Simulation summary

| Formula | Space group | System | Method | Remark | Formation energy [eV] |
|---|---|---|---|---|---|
| EuY<sub>2</sub>Se<sub>4</sub> | I-42d, No. 122 | neutral Se vacancy defect, pure-element reservoirs, 28-atom supercell | PBE | - | 3.61 |
| Ti<sub>2</sub>Mo<sub>2</sub>CN | I-4m2, No. 119 | neutral Ti vacancy defect, pure-element reservoirs, 30-atom supercell | PBE | - | 3.24 |
| B27-TiB | - | neutral Ti vacancy defect, 32-atom simulation cell, Ti-rich chemical potentials | MACE-MPA-0 (machine-learned potential) | - | 4.21 |
| MgSn<sub>5</sub>O<sub>6</sub> | Cm, No. 8 | neutral Sn vacancy defect (site 5 of 5), pure-element reservoirs, 36-atom supercell | LDA | doubtful: it includes the strain energy of another functional's geometry | 2.65 |
| ScAlO<sub>3</sub> | R32, No. 155 | neutral O vacancy defect (next to 2 Al), pure-element reservoirs, 40-atom supercell | WC | doubtful: it includes the strain energy of another functional's geometry | 6.92 |
| SnSi<sub>2</sub> | C2/m, No. 12 | neutral Cu interstitial, 36-atom simulation cell, Sn-rich chemical potentials | PET-OMAD-S (machine-learned potential) | - | 1.16 |
| BaPbSn2O6 | Amm2 | neutral Sn vacancy, 30-atom cell, from the pure elements | PET-OMat-S (machine-learned potential) | - | 6.75 |
| Sn<sub>3</sub>Ge<sub>3</sub>N<sub>8</sub> | Pm, No. 6 | neutral Sn vacancy defect (site 1 of 3), pure-element reservoirs, 28-atom supercell | PBE | - | 7.55 |
| Sr2Pd4As2SbP | P4mm | neutral Sr vacancy (17-fold site), 30-atom cell, from the pure elements | PBE | - | 3.20 |
| BAl3P2As2 | P3m1 | neutral P vacancy (next to 4 Al), 32-atom cell, from the pure elements | PBEsol+D3(BJ) | - | 3.74 |
| MgZn<sub>5</sub>S<sub>3</sub>Te<sub>3</sub> | Pm, No. 6 | neutral Te vacancy defect (site 2 of 3), pure-element reservoirs, 24-atom supercell | PBEsol | - | 2.82 |
| Ti<sub>3</sub>Se<sub>4</sub> | P6<sub>3</sub>/m, No. 176 | neutral Se vacancy defect (6-fold site), 28-atom simulation cell, Se-rich chemical potentials | r2SCAN | doubtful: it includes the strain energy of another functional's geometry | 3.62 |
| Ge<sub>3</sub>Si<sub>3</sub>N<sub>8</sub> | C2, No. 5 | neutral N vacancy defect (site 4 of 4), pure-element reservoirs, 28-atom supercell | PBE+D3(BJ) | doubtful: it includes the strain energy of another functional's geometry | 3.23 |
| GaAlS3 | P-1 | neutral S vacancy (next to 1 Al and 2 Ga), 30-atom cell, from the pure elements | PBE | - | 1.67 |
| AgCu2Sn | Cmcm | neutral Ag-on-Cu antisite, 32-atom cell, from the pure elements | PBEsol | - | 0.09 |
| 15R-SiC | R3m, No. 160 | neutral Si vacancy defect (site 2 of 5), 70-atom simulation cell, Si-rich chemical potentials | r2SCAN | - | 8.05 |
| Ru3Pt5 | C2/m | neutral Ru-on-Pt antisite (next to 7 Pt and 5 Ru), 24-atom cell, Ru-rich | PBEsol | - | -0.06 |
| AlInO3 | R3c | neutral O vacancy, 40-atom cell, from the pure elements | PBEsol | - | 4.84 |
| SnSi<sub>7</sub>C<sub>8</sub> | Pm, No. 6 | neutral Si vacancy defect (site 4 of 7), pure-element reservoirs, 32-atom supercell | PET-OMat-S (machine-learned potential) | - | 6.77 |
| Sn<sub>2</sub>Si<sub>3</sub>Ge<sub>5</sub> | Cm, No. 8 | neutral Ge vacancy defect (site 4 of 5), pure-element reservoirs, 30-atom supercell | SevenNet-l3i5 (machine-learned potential) | - | 1.65 |
| SnGe10Si | Pm | neutral Ge interstitial, 24-atom cell, from the pure elements | PBEsol+D3(BJ) | doubtful: it includes the strain energy of another functional's geometry | 2.21 |
| SnGa4Se7 | Pc | neutral Sn-on-Se antisite (site 6 of 7), 24-atom cell, from the pure elements | PBEsol | - | 1.94 |
| Cs<sub>2</sub>Ni<sub>3</sub>Se<sub>4</sub> | Fmmm, No. 69 | neutral Ni self-interstitial, pure-element reservoirs, 36-atom supercell | PET-OMat-S (machine-learned potential) | - | 1.66 |
| CoNiCu | I4mm | neutral Co vacancy, 27-atom cell, from the pure elements | SCAN | doubtful: it includes the strain energy of another functional's geometry | 1.34 |